Relaxed structures from a DFT study of ScBr3 adsorbed on Al/Sc-terminated Al3Sc(111) precovered with 3.4 CH3CH(CH2)CH3 per nm²

They can include metastable forms and reference structures, such as a clean host or a free molecule. Learned potentials proposed many of the starting structures, and made any amorphous part.

A slab (Al48Br3C16H36Sc17), relaxed in rev-vdW-DF2 with the first 32 atoms held:
120
Lattice="11.5808 0 0 -5.7904 10.0292 0 0 0 27.5" pbc="T T F"
Sc 0 0 6
Al 2.895 0 6
Sc 5.79 0 6
Al 8.686 0 6
Al -1.448 2.507 6
Al 1.448 2.507 6
Al 4.343 2.507 6
Al 7.238 2.507 6
Sc -2.895 5.015 6
Al 0 5.015 6
Sc 2.895 5.015 6
Al 5.79 5.015 6
Al -4.343 7.522 6
Al -1.448 7.522 6
Al 1.448 7.522 6
Al 4.343 7.522 6
Al 1.448 0.836 8.364
Al 4.343 0.836 8.364
Al 7.238 0.836 8.364
Al 10.133 0.836 8.364
Sc 0 3.343 8.364
Al 2.895 3.343 8.364
Sc 5.79 3.343 8.364
Al 8.686 3.343 8.364
Al -1.448 5.85 8.364
Al 1.448 5.85 8.364
Al 4.343 5.85 8.364
Al 7.238 5.85 8.364
Sc -2.895 8.358 8.364
Al 0 8.358 8.364
Sc 2.895 8.358 8.364
Al 5.79 8.358 8.364
Sc 2.858 1.684 10.731
Sc 8.653 1.681 10.747
Al -1.47 4.17 10.737
Al 7.235 4.171 10.742
Al -2.879 6.702 10.72
Sc 0.006 6.697 10.738
Sc 5.79 6.654 10.737
Al -4.327 9.194 10.724
Al 1.441 9.215 10.738
Al 4.348 9.189 10.699
Al -0.037 1.685 10.757
Al 5.79 1.71 10.798
Al 1.432 4.169 10.82
Al 4.317 4.201 10.808
Al 2.866 6.68 10.805
Al -1.45 9.208 10.768
Al -4.28 7.509 12.912
Al 4.285 7.57 12.939
Al 4.368 2.548 12.976
Al -0.073 4.926 12.978
Al 2.989 9.926 12.99
Al 2.936 0.026 13.095
Al -1.397 7.609 13.072
Al 10.139 2.494 13.153
Sc -2.89 5.088 13.216
Sc -5.72 9.945 13.196
Sc 5.846 0.099 13.257
Al 1.36 2.517 13.31
Al 1.475 7.572 13.327
Al 7.271 2.554 13.396
Sc 2.863 5.018 13.369
Al 5.757 4.916 13.45
H 7.183 0.2 15.091
C 6.834 1.267 15.108
C 1.988 2.876 15.243
H 0.294 6.404 15.248
H 5.265 6.63 15.229
C 1.346 6.745 15.23
H 5.725 1.235 15.271
H 2.776 2.106 15.349
C 4.932 5.574 15.259
H 3.829 5.671 15.39
Sc -3.057 8.23 15.386
H 2.512 3.825 15.49
H 1.922 5.825 15.483
H 9.408 2.523 15.637
H 3.272 8.779 15.597
H -0.319 4.369 15.789
Br 6.138 9.245 15.817
H 0.169 1.923 15.929
Br -2.781 5.676 15.903
H 9.369 0.85 16.249
H 0.846 8.578 16.212
C 0.902 2.645 16.328
H 4.557 2.959 16.317
H 6.489 4.574 16.346
C 7.448 1.895 16.381
C 8.974 1.863 16.406
H 7.15 2.955 16.389
C 1.533 7.734 16.404
C 2.955 8.257 16.513
C 5.476 4.937 16.566
C 0.161 3.922 16.671
H 3.659 7.433 16.673
C 4.636 3.77 17.057
H 0.856 4.658 17.094
Br -1.764 9.234 17.242
H 3.617 4.112 17.296
H 2.096 1.154 17.417
H 9.337 2.22 17.381
H -0.623 3.742 17.422
H 6.175 6.847 17.412
H 3.071 8.947 17.361
C 1.485 2.043 17.612
H 5.81 1.262 17.698
C 6.905 1.257 17.666
C 5.625 5.946 17.713
H 0.093 6.72 17.718
C 1.112 7.128 17.749
H 7.235 0.214 17.764
H 5.059 3.349 17.981
H 1.806 6.324 18.049
H 2.112 2.777 18.142
H 4.643 6.262 18.1
H 0.669 1.753 18.294
H 7.282 1.811 18.541
H 6.174 5.48 18.547
H 1.14 7.898 18.536

A slab (Al48Br3C16H36Sc17), relaxed in rev-vdW-DF2 with the first 32 atoms held:
120
Lattice="11.5808 0 0 -5.7904 10.0292 0 0 0 27.5" pbc="T T F"
Sc 0 0 6
Al 2.895 0 6
Sc 5.79 0 6
Al 8.686 0 6
Al -1.448 2.507 6
Al 1.448 2.507 6
Al 4.343 2.507 6
Al 7.238 2.507 6
Sc -2.895 5.015 6
Al 0 5.015 6
Sc 2.895 5.015 6
Al 5.79 5.015 6
Al -4.343 7.522 6
Al -1.448 7.522 6
Al 1.448 7.522 6
Al 4.343 7.522 6
Al 1.448 0.836 8.364
Al 4.343 0.836 8.364
Al 7.238 0.836 8.364
Al 10.133 0.836 8.364
Sc 0 3.343 8.364
Al 2.895 3.343 8.364
Sc 5.79 3.343 8.364
Al 8.686 3.343 8.364
Al -1.448 5.85 8.364
Al 1.448 5.85 8.364
Al 4.343 5.85 8.364
Al 7.238 5.85 8.364
Sc -2.895 8.358 8.364
Al 0 8.358 8.364
Sc 2.895 8.358 8.364
Al 5.79 8.358 8.364
Al -0.027 1.685 10.733
Sc 2.856 1.697 10.728
Sc 8.689 1.686 10.736
Al 4.317 4.187 10.749
Sc 5.765 6.643 10.742
Al -2.91 6.707 10.729
Sc -0.015 6.73 10.749
Al -4.329 9.186 10.728
Al 4.34 9.169 10.722
Al 5.831 1.646 10.756
Al -1.447 4.194 10.763
Al 1.408 4.186 10.807
Al 7.243 4.173 10.753
Al 2.882 6.665 10.776
Al -1.449 9.235 10.759
Al 1.477 9.18 10.815
Al 4.497 2.53 12.878
Al 0.012 5.028 13.038
Al 7.211 7.522 12.97
Al -1.532 7.66 13.009
Al 3.037 9.959 12.999
Al 2.968 0.065 13.1
Al -1.411 2.552 13.14
Al 4.275 7.529 13.073
Al 1.334 2.582 13.237
Sc -2.854 5.125 13.237
Sc -5.717 10.016 13.165
Sc 5.897 0.05 13.307
Al 7.307 2.562 13.336
Sc 2.895 4.912 13.267
Al 1.518 7.508 13.378
Al 5.834 4.976 13.569
C 2.285 3.085 15.036
H 3.369 3.323 14.981
C 6.864 1.444 15.106
H 5.761 1.262 15.216
H 2.35 1.994 15.233
H 7.372 0.473 15.265
H 0.001 7.119 15.323
C 0.807 7.877 15.287
Sc -3.314 8.388 15.442
C 5.03 4.974 15.522
H 3.991 5.381 15.545
H 6.382 7.233 15.477
H 0.28 8.817 15.549
H -0.322 4.106 15.629
H 9.347 2.56 15.694
H 4.932 3.896 15.734
Br 0.415 0.087 15.793
Br -2.483 5.843 15.852
H 3.281 9.105 15.94
H 7.032 3.395 16.01
H 2.463 6.735 16.085
C 7.263 2.356 16.297
C 1.723 3.755 16.31
H 1.975 4.831 16.27
C 1.803 7.557 16.427
H -0.082 2.584 16.519
C 0.216 3.638 16.465
C 6.01 7.081 16.519
C 8.758 2.303 16.59
H 5.081 7.663 16.564
C 5.766 5.604 16.721
H 6.744 5.109 16.812
C 2.693 8.735 16.797
H 9.078 1.306 16.925
Br -1.956 9.525 17.203
H 2.075 9.559 17.178
H 6.69 7.493 17.288
H 5.378 2.108 17.389
H 9.02 3.03 17.374
H -0.117 4.127 17.393
H 0.381 6.237 17.449
C 2.393 3.146 17.548
H 3.486 3.128 17.455
C 6.461 2.035 17.562
H 3.396 8.465 17.601
H 2.058 2.106 17.68
C 1.052 7.076 17.676
H 6.659 1.013 17.919
C 5.02 5.411 18.05
H 4.006 5.838 17.998
H 0.433 7.89 18.084
H 4.929 4.352 18.319
H 6.735 2.731 18.372
H 2.133 3.713 18.456
H 1.759 6.755 18.46
H 5.559 5.919 18.866

A slab (Al48Br3C16H36Sc17), relaxed in rev-vdW-DF2 with the first 32 atoms held:
120
Lattice="11.5808 0 0 -5.7904 10.0292 0 0 0 27.5" pbc="T T F"
Sc 0 0 6
Al 2.895 0 6
Sc 5.79 0 6
Al 8.686 0 6
Al -1.448 2.507 6
Al 1.448 2.507 6
Al 4.343 2.507 6
Al 7.238 2.507 6
Sc -2.895 5.015 6
Al 0 5.015 6
Sc 2.895 5.015 6
Al 5.79 5.015 6
Al -4.343 7.522 6
Al -1.448 7.522 6
Al 1.448 7.522 6
Al 4.343 7.522 6
Al 1.448 0.836 8.364
Al 4.343 0.836 8.364
Al 7.238 0.836 8.364
Al 10.133 0.836 8.364
Sc 0 3.343 8.364
Al 2.895 3.343 8.364
Sc 5.79 3.343 8.364
Al 8.686 3.343 8.364
Al -1.448 5.85 8.364
Al 1.448 5.85 8.364
Al 4.343 5.85 8.364
Al 7.238 5.85 8.364
Sc -2.895 8.358 8.364
Al 0 8.358 8.364
Sc 2.895 8.358 8.364
Al 5.79 8.358 8.364
Al -0.024 1.671 10.742
Sc 2.884 1.673 10.738
Al -1.442 4.155 10.734
Al 7.238 4.167 10.725
Al -2.894 6.693 10.705
Sc 0.011 6.676 10.736
Sc 5.753 6.673 10.727
Al -4.33 9.182 10.707
Al -1.416 9.202 10.745
Al 4.351 9.204 10.712
Al 5.797 1.67 10.754
Sc 8.676 1.667 10.754
Al 1.458 4.147 10.816
Al 4.364 4.173 10.827
Al 2.861 6.636 10.794
Al 1.486 9.193 10.883
Al 7.245 7.473 12.9
Al 4.448 2.494 13.008
Al -0.033 4.893 12.981
Al -1.447 7.59 12.976
Al 4.175 7.628 12.96
Al -2.937 10.007 12.995
Al -1.375 2.482 13.123
Al 7.203 2.658 13.083
Sc -2.864 5.097 13.196
Sc 5.838 9.939 13.181
Al 8.708 0.113 13.328
Al 1.398 2.482 13.332
Al 5.777 4.999 13.341
Sc 5.78 0.018 13.365
Sc 2.901 4.964 13.363
Al 1.409 7.455 13.461
C 7.895 0.207 15.231
C 2.111 2.822 15.241
C 5.02 5.402 15.236
H 2.913 2.064 15.284
H 0.173 6.316 15.314
H 5.276 6.475 15.303
Sc -3.101 8.231 15.252
H 1.133 9.703 15.313
C 1.236 6.614 15.385
H 9.515 2.57 15.49
H 2.628 3.767 15.513
H 3.928 5.396 15.458
H 1.767 5.644 15.494
H 2.807 9.469 15.611
H 7.091 2.089 15.932
Br -2.592 5.75 15.876
Br 6.088 9.123 15.861
H 0.345 1.8 15.952
H -0.216 4.235 15.975
H 6.716 4.309 16.027
Br -1.306 9.88 16.037
H 4.809 2.699 16.058
C 7.853 1.357 16.26
C 9.181 2.077 16.418
C 1.077 2.516 16.357
C 5.734 4.65 16.398
H 3.607 7.637 16.453
H 1.211 8.45 16.514
H 9.966 1.367 16.727
C 1.44 7.4 16.708
C 0.337 3.762 16.798
C 4.97 3.423 16.869
H 9.101 2.861 17.186
H 1.06 4.491 17.187
C 2.875 7.309 17.206
H 2.315 0.985 17.341
H 3.986 3.712 17.268
H 6.459 6.515 17.317
H 3.112 6.265 17.468
H -0.558 6.922 17.497
C 1.715 1.867 17.592
H -0.376 3.542 17.606
C 5.995 5.562 17.605
H 6.497 0.328 17.679
C 7.466 0.842 17.659
H 5.513 2.908 17.676
C 0.481 7.007 17.845
H 8.235 0.141 18.023
H 2.369 2.58 18.12
H 5.059 5.795 18.135
H 3.026 7.917 18.112
H 0.927 1.554 18.297
H 6.669 5.06 18.318
H 0.757 6.057 18.323
H 7.421 1.68 18.372
H 0.513 7.787 18.624

A slab (Al48Br3C16H36Sc17), relaxed in rev-vdW-DF2 with the first 32 atoms held:
120
Lattice="11.5808 0 0 -5.7904 10.0292 0 0 0 27.5" pbc="T T F"
Sc 0 0 6
Al 2.895 0 6
Sc 5.79 0 6
Al 8.686 0 6
Al -1.448 2.507 6
Al 1.448 2.507 6
Al 4.343 2.507 6
Al 7.238 2.507 6
Sc -2.895 5.015 6
Al 0 5.015 6
Sc 2.895 5.015 6
Al 5.79 5.015 6
Al -4.343 7.522 6
Al -1.448 7.522 6
Al 1.448 7.522 6
Al 4.343 7.522 6
Al 1.448 0.836 8.364
Al 4.343 0.836 8.364
Al 7.238 0.836 8.364
Al 10.133 0.836 8.364
Sc 0 3.343 8.364
Al 2.895 3.343 8.364
Sc 5.79 3.343 8.364
Al 8.686 3.343 8.364
Al -1.448 5.85 8.364
Al 1.448 5.85 8.364
Al 4.343 5.85 8.364
Al 7.238 5.85 8.364
Sc -2.895 8.358 8.364
Al 0 8.358 8.364
Sc 2.895 8.358 8.364
Al 5.79 8.358 8.364
Al -0.027 1.685 10.745
Sc 2.866 1.689 10.726
Al 7.237 4.18 10.743
Al 2.87 6.644 10.733
Al -2.911 6.695 10.712
Sc -0.004 6.715 10.738
Sc 5.754 6.651 10.74
Al -4.328 9.184 10.728
Al 4.338 9.204 10.694
Al 5.81 1.663 10.811
Sc 8.671 1.704 10.751
Al -1.449 4.191 10.76
Al 1.42 4.176 10.818
Al 4.356 4.158 10.798
Al -1.444 9.223 10.758
Al 1.469 9.181 10.825
Al 7.224 7.495 12.938
Al 4.436 2.478 12.994
Al -1.547 7.589 12.969
Al 4.21 7.568 12.954
Al 3.014 9.977 12.99
Al 2.938 0.039 13.088
Al -1.405 2.535 13.138
Al -0.001 5.005 13.054
Sc 2.923 4.935 13.244
Sc -2.891 5.103 13.236
Sc -5.732 9.957 13.183
Al 1.379 2.507 13.255
Al 7.266 2.556 13.442
Al 5.769 4.936 13.423
Al 1.504 7.498 13.438
Sc 0.08 10.007 13.352
H 7.555 0.425 15.203
C 7.038 1.405 15.212
C 2.017 2.998 15.153
C 4.775 5.614 15.175
H 5.059 6.686 15.15
H -0.338 8.694 15.182
H 2.676 3.875 15.327
H 3.66 5.664 15.288
C 0.572 8.042 15.251
H 5.955 1.202 15.408
H 2.68 2.138 15.366
H 0.09 7.05 15.351
Sc -3.17 8.367 15.384
H 9.483 2.817 15.599
H 0.069 4.995 15.572
H 0.005 2.523 15.8
H 3.201 8.972 15.764
Br 6.031 9.404 15.82
Br -2.792 5.838 15.966
H 4.673 2.962 16.206
C 0.878 3.064 16.203
H 6.41 4.807 16.299
H 7.195 3.203 16.387
H 3.111 7.331 16.422
H 9.556 1.255 16.463
C 7.58 2.175 16.453
C 9.1 2.258 16.468
C 0.482 4.503 16.469
C 5.351 5.033 16.494
C 1.249 8.428 16.592
C 2.767 8.363 16.573
H 1.37 5.078 16.778
H 0.96 9.47 16.765
C 4.659 3.763 16.96
Br -2.014 9.828 17.061
H 3.61 3.974 17.212
H -0.274 4.587 17.264
H 1.582 1.368 17.407
H 9.446 2.786 17.371
H 5.793 7.008 17.358
C 1.236 2.398 17.539
H 3.196 8.715 17.526
C 5.335 6.051 17.642
H 6.06 1.334 17.826
C 7.125 1.601 17.807
H -0.37 7.486 17.75
C 0.714 7.65 17.805
H 5.136 3.38 17.873
H 1.208 6.675 17.91
H 4.307 6.256 17.979
H 7.71 0.708 18.076
H 2.026 2.953 18.067
H 0.348 2.382 18.192
H 5.894 5.649 18.503
H 7.305 2.351 18.595
H 0.918 8.22 18.726

A slab (Al48Br3C16H36Sc17), relaxed in rev-vdW-DF2 with the first 32 atoms held:
120
Lattice="11.5808 0 0 -5.7904 10.0292 0 0 0 27.5" pbc="T T F"
Sc 0 0 6
Al 2.895 0 6
Sc 5.79 0 6
Al 8.686 0 6
Al -1.448 2.507 6
Al 1.448 2.507 6
Al 4.343 2.507 6
Al 7.238 2.507 6
Sc -2.895 5.015 6
Al 0 5.015 6
Sc 2.895 5.015 6
Al 5.79 5.015 6
Al -4.343 7.522 6
Al -1.448 7.522 6
Al 1.448 7.522 6
Al 4.343 7.522 6
Al 1.448 0.836 8.364
Al 4.343 0.836 8.364
Al 7.238 0.836 8.364
Al 10.133 0.836 8.364
Sc 0 3.343 8.364
Al 2.895 3.343 8.364
Sc 5.79 3.343 8.364
Al 8.686 3.343 8.364
Al -1.448 5.85 8.364
Al 1.448 5.85 8.364
Al 4.343 5.85 8.364
Al 7.238 5.85 8.364
Sc -2.895 8.358 8.364
Al 0 8.358 8.364
Sc 2.895 8.358 8.364
Al 5.79 8.358 8.364
Al -0.018 1.66 10.7
Sc 2.89 1.711 10.72
Al 5.792 1.659 10.717
Al 4.319 4.212 10.706
Sc -0.055 6.679 10.732
Sc 5.735 6.717 10.732
Al -4.362 9.189 10.72
Al -1.484 9.183 10.723
Sc 8.669 1.666 10.758
Al -1.461 4.183 10.801
Al 7.232 4.15 10.783
Al -2.943 6.685 10.767
Al 2.852 6.703 10.833
Al 1.425 9.186 10.775
Al 4.3 9.2 10.753
Al 1.407 4.175 10.875
Al 2.85 0.009 12.919
Al 5.822 4.949 12.931
Al -1.292 2.474 12.999
Al 4.511 2.55 12.973
Al -1.569 7.556 13.043
Al 1.438 7.516 13.096
Al 7.202 7.466 13.096
Sc 2.96 5.016 13.246
Sc -5.739 9.995 13.183
Sc -0.089 9.99 13.225
Al 2.863 9.958 13.168
Al 1.528 2.52 13.251
Sc 8.699 4.959 13.282
Al 7.279 2.421 13.409
Al 0.004 5.148 13.414
Al 4.262 7.555 13.389
C 1.989 3.308 15.135
C 7.511 3.413 15.242
H 4.262 5.382 15.166
C 4.228 6.498 15.21
H 2.229 4.393 15.277
C -0.864 4.952 15.337
H 0.919 3.286 15.404
H -1.076 3.873 15.426
H 6.549 3.943 15.352
H 8.266 4.212 15.407
H -1.848 5.469 15.42
H 5.297 6.72 15.42
Sc -3.082 8.675 15.389
H 4.777 2.899 15.547
H 9.129 1.096 15.61
H 2.322 8.642 15.659
Br -5.349 9.969 15.837
H 2.782 1.463 15.909
H 0.416 7.359 15.86
Br -0.768 9.915 15.862
C 2.738 2.517 16.23
H 6.848 1.697 16.346
H 2.466 6.279 16.424
C 8.97 1.713 16.509
C 7.641 2.454 16.453
C 4.158 2.996 16.453
C 3.385 6.888 16.451
C 2.975 8.355 16.497
H 3.868 8.992 16.471
H 9.819 2.408 16.586
H 0.926 4.995 16.55
C -0.097 5.386 16.617
H 4.157 4.051 16.757
C -0.012 6.889 16.757
H -1.012 7.307 16.928
Br -3.758 6.865 16.985
H 4.644 2.417 17.249
H 9.008 1.046 17.383
H 2.431 8.578 17.428
H 0.947 2.252 17.472
C 1.995 2.563 17.571
H 0.606 7.177 17.622
H 6.465 3.78 17.75
C 7.396 3.198 17.773
H 4.548 5.56 17.792
C 4.132 6.575 17.758
H -0.783 3.704 17.864
C -0.712 4.799 17.894
H 4.975 7.272 17.885
H 2.017 3.58 17.995
H 8.215 3.896 17.989
H -1.716 5.211 18.067
H 2.479 1.889 18.297
H 7.332 2.481 18.608
H 3.458 6.694 18.622
H -0.087 5.067 18.762

A slab (Al48Br3C16H36Sc17), relaxed in rev-vdW-DF2 with the first 32 atoms held:
120
Lattice="11.5808 0 0 -5.7904 10.0292 0 0 0 27.5" pbc="T T F"
Sc 0 0 6
Al 2.895 0 6
Sc 5.79 0 6
Al 8.686 0 6
Al -1.448 2.507 6
Al 1.448 2.507 6
Al 4.343 2.507 6
Al 7.238 2.507 6
Sc -2.895 5.015 6
Al 0 5.015 6
Sc 2.895 5.015 6
Al 5.79 5.015 6
Al -4.343 7.522 6
Al -1.448 7.522 6
Al 1.448 7.522 6
Al 4.343 7.522 6
Al 1.448 0.836 8.364
Al 4.343 0.836 8.364
Al 7.238 0.836 8.364
Al 10.133 0.836 8.364
Sc 0 3.343 8.364
Al 2.895 3.343 8.364
Sc 5.79 3.343 8.364
Al 8.686 3.343 8.364
Al -1.448 5.85 8.364
Al 1.448 5.85 8.364
Al 4.343 5.85 8.364
Al 7.238 5.85 8.364
Sc -2.895 8.358 8.364
Al 0 8.358 8.364
Sc 2.895 8.358 8.364
Al 5.79 8.358 8.364
Al -0.028 1.655 10.72
Al 5.762 1.656 10.718
Al -1.452 4.197 10.732
Al 4.335 4.2 10.733
Al -2.926 6.663 10.706
Al 2.866 6.665 10.713
Sc 5.767 6.724 10.747
Al -4.352 9.216 10.731
Al 1.44 9.216 10.73
Sc 2.877 1.711 10.757
Sc 8.668 1.71 10.757
Al 1.369 4.147 10.811
Al 7.157 4.146 10.807
Sc -0.021 6.724 10.752
Al -1.526 9.163 10.8
Al 4.264 9.162 10.807
Al -4.192 7.471 13.043
Al -1.281 2.468 13.081
Al 4.507 2.469 13.079
Sc 2.87 4.907 13.106
Sc 8.658 4.904 13.095
Al -0.093 5.02 13.135
Al 5.695 5.025 13.13
Al 1.609 7.473 13.057
Sc -0.032 9.923 13.089
Sc 5.759 9.923 13.103
Al -2.989 10.023 13.118
Al 2.8 10.022 13.125
Al -1.465 7.439 13.345
Al 1.446 2.42 13.402
Al 7.23 2.422 13.386
Al 4.339 7.443 13.384
C -0.749 8.31 15.132
H -0.07 9.208 15.146
C 2.042 3.435 15.169
C 7.829 3.441 15.15
H 2.569 4.426 15.178
H 8.428 4.391 15.162
C 5.069 8.363 15.151
H 5.697 9.297 15.159
H -0.07 7.504 15.485
H 5.791 7.597 15.505
H 9.222 1.83 15.626
H 3.507 1.88 15.618
H 1.057 3.692 15.604
H 6.857 3.758 15.574
H -3.106 6.87 15.797
H 3.178 9.17 15.847
H 2.936 6.685 15.933
H -2.541 9.295 15.871
H 6.894 1.052 16.127
H 1.241 1.011 16.23
C 2.803 2.534 16.177
C 8.52 2.499 16.169
C -1.799 8.558 16.237
C 4.011 8.565 16.261
H 4.385 3.974 16.613
C -2.542 7.287 16.647
H -1.452 3.882 16.687
C 3.44 7.234 16.746
C 1.818 1.639 16.929
C 7.48 1.623 16.868
H -1.838 6.507 16.986
H 10.733 0.313 17.136
H 4.242 6.588 17.142
C 9.342 3.294 17.187
C 3.634 3.373 17.153
H 5.044 0.182 17.267
H 6.78 2.249 17.448
C -1.094 9.184 17.449
C 4.615 9.337 17.441
H 1.103 2.25 17.505
H -3.259 7.488 17.46
H 7.95 0.911 17.562
H 2.333 0.973 17.64
H 2.707 7.387 17.553
H -0.155 8.609 17.639
H 8.699 3.994 17.747
H 2.99 4.062 17.722
H 5.493 8.802 17.844
H 9.828 2.628 17.918
H 4.166 2.733 17.877
H -1.782 9.244 18.325
H 3.888 9.446 18.261
Br 0.384 5.721 18.875
Sc -0.564 7.841 19.672
Br 1.083 9.44 20.492
Br -2.741 7.765 20.772

A slab (Al48C16H36Sc16), relaxed in rev-vdW-DF2 with the first 32 atoms held:
116
Lattice="11.5808 0 0 -5.7904 10.0292 0 0 0 27.5" pbc="T T F"
Sc 0 0 6
Al 2.895 0 6
Sc 5.79 0 6
Al 8.686 0 6
Al -1.448 2.507 6
Al 1.448 2.507 6
Al 4.343 2.507 6
Al 7.238 2.507 6
Sc -2.895 5.015 6
Al 0 5.015 6
Sc 2.895 5.015 6
Al 5.79 5.015 6
Al -4.343 7.522 6
Al -1.448 7.522 6
Al 1.448 7.522 6
Al 4.343 7.522 6
Al 1.448 0.836 8.364
Al 4.343 0.836 8.364
Al 7.238 0.836 8.364
Al 10.133 0.836 8.364
Sc 0 3.343 8.364
Al 2.895 3.343 8.364
Sc 5.79 3.343 8.364
Al 8.686 3.343 8.364
Al -1.448 5.85 8.364
Al 1.448 5.85 8.364
Al 4.343 5.85 8.364
Al 7.238 5.85 8.364
Sc -2.895 8.358 8.364
Al 0 8.358 8.364
Sc 2.895 8.358 8.364
Al 5.79 8.358 8.364
Sc 2.858 1.654 10.704
Sc 8.631 1.677 10.748
Al -1.461 4.168 10.715
Al 1.477 4.205 10.726
Al 7.227 4.184 10.702
Sc 5.808 6.654 10.746
Al -1.443 9.175 10.739
Al 1.456 9.197 10.715
Al 4.392 9.229 10.726
Al -0.019 1.747 10.824
Al 5.763 1.725 10.779
Al 4.334 4.186 10.833
Al -2.885 6.74 10.76
Sc 0.021 6.685 10.764
Al 2.906 6.738 10.832
Al -4.328 9.174 10.765
Al -0.066 4.871 13.034
Sc 8.663 5.02 13.018
Al 4.43 7.696 13.012
Al 2.996 9.934 13.037
Sc 5.853 0.036 13.062
Al 4.286 2.479 13.075
Al -2.776 9.931 13.089
Sc 0.112 0.121 13.212
Al 1.451 2.578 13.209
Al 10.017 2.551 13.151
Al -1.435 7.531 13.222
Al -4.282 7.551 13.206
Sc 2.946 5.081 13.261
Al 1.468 7.561 13.34
Al 7.177 2.543 13.422
Al 5.82 4.999 13.373
H 6.636 0.113 15.029
C 6.952 1.191 15.083
C 1.156 1.609 15.103
C 4.623 5.313 15.116
H 0.364 6.017 15.117
H 3.885 4.471 15.215
H 4.053 6.26 15.206
C 1.359 6.505 15.177
H 2.238 1.556 15.324
H 5.815 9.676 15.294
H 8.017 1.068 15.362
H 0.809 2.582 15.503
H 2.038 5.682 15.488
H 3.001 8.688 15.823
C 0.436 0.511 15.911
H 5.581 2.654 15.907
H 6.868 6.858 15.854
H 10.135 1.623 16.006
H 0.509 8.261 16.054
H 4.526 0.42 16.203
H 6.292 4.484 16.224
C 6.199 1.819 16.285
H -3.558 9.363 16.328
C 5.504 5.236 16.387
C 1.246 7.495 16.361
C 10.818 1.079 16.677
C 6.202 6.56 16.681
C 2.551 8.205 16.706
H 7.909 3.066 16.848
H 5.468 7.367 16.827
C 5.233 0.83 16.943
C -4.37 9.866 16.876
H 3.287 7.494 17.113
H 10.25 0.282 17.178
C 7.201 2.357 17.309
H -0.408 1.787 17.445
H 4.197 3.814 17.426
H -0.31 6.34 17.372
H -0.012 10.016 17.398
H 1.868 0.601 17.531
H 2.384 8.98 17.471
H -4.874 9.124 17.51
C 4.66 4.8 17.594
H 6.814 6.483 17.594
C 0.67 6.789 17.595
H 4.648 1.319 17.739
H 7.792 1.526 17.729
H 3.85 5.52 17.785
H 1.343 5.982 17.932
H 6.697 2.866 18.144
H 0.541 7.493 18.434
H 5.274 4.74 18.507
